Calculated properties

Within HSE06, TiSn3S8 (R-3m) is found to have a calculated maximum gap around the Fermi energy of 1.398 eV and a calculated highest occupied to lowest unoccupied eigenvalue gap of 1.398 eV. Within HSE06@PBE, NaH2AlCO5 (Imma) is found to have a calculated maximum gap around the Fermi energy of 7.119 eV and a calculated highest occupied to lowest unoccupied eigenvalue gap of 7.119 eV. Within PBEsol+U, the point defect In_Zn in MgCdZnO3 (Cm) (site fraction 1/6) is found to have a calculated maximum gap around the Fermi energy of 0.709 eV and a calculated highest occupied to lowest unoccupied eigenvalue gap of 0.000 eV. Within r2SCAN+rVV10, CdZnO2 (Pmn21) is found to have a calculated maximum gap around the Fermi energy of 0.470 eV and a calculated highest occupied to lowest unoccupied eigenvalue gap of 0.470 eV. Within GFN1-xTB (tight binding), the point defect V_C^{×} (site 1 of 6) in SnSi5C6 (P3m1) (48-atom simulation cell) (remark: doubtful) is found to have a calculated maximum gap around the Fermi energy of 0.410 eV. BP (I-4m2) (under +1.5% of biaxial strain in the (001) plane) was studied in HSE06+D3(BJ)-ATM, where its calculated maximum gap around the Fermi energy equals 1.682 eV and its calculated highest occupied to lowest unoccupied eigenvalue gap equals 1.682 eV. Measurements on unstrained BP (adamantine, F-43m) find a band gap of 2.0 eV (300 K). The point defect Ga_Mg (site 2 of 2) in ordered Mg0.5Zn0.5O (C2/m) (site fraction 1/6) was studied in LDA+U, where its calculated maximum gap around the Fermi energy equals 2.282 eV and its calculated highest occupied to lowest unoccupied eigenvalue gap equals 0.000 eV. When Mg0.5Zn0.5O (alloy) is measured, the band gap is 4.5 eV (film). The point defect Sn_Si^{×} (next to 4 Si) in ordered Sn0.25Si0.75 (P-4m2) (32-atom simulation cell) was studied in LDA, where its calculated maximum gap around the Fermi energy equals 0.287 eV and its calculated highest occupied to lowest unoccupied eigenvalue gap equals 0.287 eV.